Calculated properties

Task: estimate the HSE06 result for Fe5Si [C2/m] (remark: doubtful).
Answer: atomic volume 12.1 Å^3/atom

Task: estimate the r2SCAN result for Sc3InN4 (scandium indium nitride) [Cmmm].
Answer: atomic volume 11.8 Å^3/atom